{"compound": "K2SrMgBi2", "space_group": "P-4m2, tetragonal", "method": "hybrid DFT (HSE06)", "calculated electronic band gap [eV]": 1.0}
{"compound": "Ti3TaSi2", "space_group": "Cmmm, orthorhombic", "method": "DFT (LDA)", "calculated electronic band gap [eV]": 0.0}
{"compound": "LaZnGa", "space_group": "P63/mmc, hexagonal", "method": "hybrid DFT (HSE06)", "calculated electronic band gap [eV]": 0.0}
{"compound": "Ba3Ca", "space_group": "P-6m2", "method": "vdW-DF3-opt1", "calculated electronic band gap [eV]": 0.0}
{"compound": "Al4P2AsSb", "space_group": "I-42m, tetragonal", "method": "hybrid DFT (HSE06)", "calculated electronic band gap [eV]": 1.6}
{"compound": "KLi2AsS4", "space_group": "I-42m", "method": "AK13", "calculated electronic band gap [eV]": 2.9}
{"compound": "HfPt2Au", "space_group": "I4/mmm, tetragonal", "system": "+1% biaxial (001) strain at constant perpendicular cell length", "method": "DFT-PBEsol", "calculated electronic band gap [eV]": 0.0}
{"compound": "KLiF2", "space_group": "R-3m", "method": "r2SCAN+D4+SOC", "calculated electronic band gap [eV]": 5.9}
{"compound": "Na2AuCoO4", "space_group": "Cm", "system": "+1.5% biaxial strain in the (100) plane, other dimensions held", "method": "DFT-PBEsol", "remark": "doubtful: it relaxed to a cell whose proportions differ from the given one's by over 8%", "calculated electronic band gap [eV]": 0.5}
{"compound": "TaIr5", "space_group": "Cmmm, orthorhombic", "system": "(001) biaxial strain, ε = -0.75%", "method": "r2SCAN+rVV10+SOC", "calculated electronic band gap [eV]": 0.0}
{"compound": "Tl4H4Te3Se", "space_group": "P1, triclinic", "method": "r2SCAN+rVV10", "calculated electronic band gap [eV]": 0.6}
{"compound": "Ti3MoCo2", "space_group": "P4/mmm, tetragonal", "method": "hybrid DFT (HSE06)", "calculated electronic band gap [eV]": 0.0}
{"compound": "Rb2LaBiTe2S2", "space_group": "P2/m, monoclinic", "method": "vdW-DF3-opt1", "calculated electronic band gap [eV]": 1.9}
{"compound": "cubic CaZrF6", "system": "(001) biaxial strain, ε = +2.4%", "method": "DD-RSH-CAM", "calculated electronic band gap [eV]": 14.3}
{"compound": "NbCoSi", "space_group": "F-43m, cubic", "method": "M08-SO", "calculated electronic band gap [eV]": 3.7}
{"compound": "zincblende BeTe", "method": "DFT (LDA)", "calculated electronic band gap [eV]": 1.7, "measured": "band gap 2.8 eV"}
{"compound": "CsKSe", "space_group": "P4/nmm, tetragonal", "method": "DFT-PBEsol", "calculated electronic band gap [eV]": 2.1}
{"compound": "Ag4OSe", "space_group": "P4mm, tetragonal", "method": "HSEsol", "calculated electronic band gap [eV]": 1.8}
{"compound": "Ca2VO3", "space_group": "Immm, orthorhombic", "system": "+1.6% strain applied along the [010] axis", "method": "HISS", "calculated electronic band gap [eV]": 4.6}
{"compound": "B2NP", "space_group": "P-4m2, tetragonal", "system": "under an applied pressure of 2 GPa", "method": "DFT-PBEsol", "calculated electronic band gap [eV]": 1.0}
{"compound": "BaAu2Bi2", "space_group": "P21/m, monoclinic", "system": "using the BaAu2Sb2 cell parameters", "method": "hybrid DFT (HSE06)", "calculated electronic band gap [eV]": 0.0}
{"compound": "Li2BaTiO4", "space_group": "I-42m, tetragonal", "method": "hybrid DFT (HSE06)", "calculated electronic band gap [eV]": 6.1}
{"compound": "BAlAs2", "space_group": "Pmm2, orthorhombic", "system": "(001) biaxial strain, ε = +3%", "method": "hybrid DFT (HSE06)", "calculated electronic band gap [eV]": 0.8}
{"compound": "In2SnSb", "space_group": "R3m", "method": "hybrid DFT (HSE06)", "calculated electronic band gap [eV]": 0.0}